[r2SCANh] HgZn₁₁Mo₁₂O₄₈ (C2): formation enthalpy = -1.92 eV atom⁻¹
[r2SCAN meta-GGA] Tm₆CoBi₂ (P-62m): volume per atom = 26.4 Å^3/atom
[r2SCAN meta-GGA] ZrTaRu₂ (P4/mmm) (remark: the magnetic order is undecided): largest atomic magnetic moment = 0.23 μ_B, μ_0M_s = 0.07 T, magnitude of the spin polarisation of the Fermi-level density of states = 39 %, energy of the lowest non-ferromagnetic order relative to the ferromagnetic state = 1 meV per magnetic atom
[r2SCAN+rVV10] Gd₃Pt₅ (P-62m), (10-10) face: surface energy γ = 1.75 J m⁻²
[r2SCAN+rVV10] Ba₄CeO₆ (R-3c): mass density = 6.23 g cm⁻³, E_hull (compound itself excluded from the hull) = 36 meV/atom, crystal binding energy relative to isolated atoms = 5.85 eV atom⁻¹
[r2SCAN meta-GGA] NiCoO₃ (R-3): mass density = 6.30 g cm⁻³, E_hull (compound itself excluded from the hull) = -2 meV/atom, crystal binding energy relative to isolated atoms = 4.78 eV atom⁻¹, DOS at EF = 0.37 per eV per atom
[r2SCAN meta-GGA] Ru₂IrO₆ (P321): bulk elastic modulus = 250 GPa
[r2SCAN meta-GGA] Fe₇PdSe₁₆ (R-3): mass density = 7.38 g cm⁻³, E_hull (compound itself excluded from the hull) = 72 meV/atom, crystal binding energy relative to isolated atoms = 3.47 eV atom⁻¹
[r2SCAN meta-GGA] Mn₅Ga₆ (C2/m): net magnetic moment μ = 0.00 Bohr magnetons per atom
[r2SCAN meta-GGA] RhPd₂ (I4/mmm): largest atomic magnetic moment = 1.31 μ_B, μ_0M_s = 0.59 T, magnitude of the spin polarisation of the Fermi-level density of states = 56 %, energy of the lowest non-ferromagnetic order relative to the ferromagnetic state = 49 meV per magnetic atom
[r2SCAN+rVV10, against HSE06's band edges] ZnInAsSe (R3m), H interstitial: distance of the deepest charge transition level from the closer band edge = 0.33 eV, donor ionization energy = 0.33 eV, acceptor ionization energy = 0.69 eV, formation energy of H_i⁺ at the VBM = 1.33 eV
[r2SCAN meta-GGA] Pd₅SnSi (P4/mmm), (112) face: surface energy γ = 1.46 J m⁻²
[HSE06 hybrid DFT] Ba₈Ge₇O₂₁(SO₃) (P1): formation enthalpy = -2.30 eV atom⁻¹
[HSE06 hybrid DFT] CuInSiTe₄ (I-4): computed direct gap Eg^dir = 1.94 eV, computed E_gap with SO coupling = 1.62 eV, mass density = 5.34 g cm⁻³, E_hull (compound itself excluded from the hull) = 12 meV/atom
[r2SCAN+D4] Th2CI3 (C2/m): volume per atom = 33.9 Å^3/atom
[r2SCAN+rVV10] Rb₂BaNb₂O₇ (I4/mmm): net magnetic moment μ = 0.00 Bohr magnetons per atom
[r2SCAN+rVV10, against HSE06's band edges] Al₂GeTe (I-42d), substitutional Hg impurity at the Al site: acceptor ionization energy = 0.49 eV, distance of the deepest charge transition level from the closer band edge = 0.49 eV
[r2SCAN meta-GGA] Ni₁₅ZnGe₄ (P4/mmm), (101) face: surface energy γ = 2.33 J m⁻²
[a hydrogen-like model (on r2SCAN+rVV10's band mass)] ordered Hg₀.₇₅Zn₀.₂₅S (P-43m), Be interstitial (remark: a hydrogen-like estimate): donor ionization energy = 0.00 eV, distance of the deepest charge transition level from the closer band edge = 0.01 eV
[HSE06 hybrid DFT] Er₃O₂F₅ (Pnma) (remark: 4f levels left out): computed band gap = 7.56 eV
[r2SCAN meta-GGA] MoSb2 (C2/m), (20-1) surface: meta-GGA (r2SCAN) adsorption energy for *F = -0.34 eV
[r2SCAN+rVV10] SnIBr (Pnma): modulus of rigidity (G) = 9 GPa, Young modulus = 24 GPa
[r2SCAN, of the electrons alone, at long wavelengths] MgInF₅ (C2/c): refractive index (RI) = 1.453, optical birefringence = 0.018
[r2SCAN meta-GGA] SiAsS (P-1), neutral vacant S site: vacancy-induced change in total magnetic moment = 0.00 μ_B
[r2SCAN+rVV10] Sc₅Sb₄Te (Immm): mass density = 5.55 g cm⁻³, E_hull (compound itself excluded from the hull) = 5 meV/atom, crystal binding energy relative to isolated atoms = 4.67 eV atom⁻¹, DOS at EF = 0.26 per eV per atom
[r2SCAN meta-GGA] LiB (P6₃/mmc): modulus of rigidity (G) = 38 GPa, Young modulus = 98 GPa
[r2SCAN meta-GGA] CdS (P6₃mc): formation enthalpy = -0.81 eV atom⁻¹ [lab value: CdS (α, wurtzite, P63mc): formation enthalpy = -34.5 kcal/mol, or -0.748 eV/atom (298 K)]
[r2SCAN meta-GGA] Cd3Zn2TeSe4 (Imm2), interstitial Ag: excess volume of the cell with one added Ag atom over the pristine cell = 19.5 Å3, difference in total cell magnetic moment (with minus without one interstitial Ag atom) = 0.00 μ_B
[the study of adsorption in HSE06+D4 (starting from r2SCAN's structures)] La₃Cu₃In (Cmcm), (130) face: hydrogen adsorption energy E_ads at the HSE06-D4 level = -1.03 eV, energy of adsorption of CH₃ from the D4-corrected HSE06 hybrid functional = -0.17 eV, E_ads(H) − E_ads(CH₃) (HSE06+D4) = -0.86 eV
[r2SCAN meta-GGA] Ni3Sn-type LaAl₃: volume per atom = 22.4 Å^3/atom
[r2SCAN+D4] 1T-TaTe₂ (P-3m1), NSP calculation: formation enthalpy = -0.40 eV atom⁻¹
[r2SCAN meta-GGA] FeCoSi (P-3m1), (11-20) face: work function φ = 4.76 eV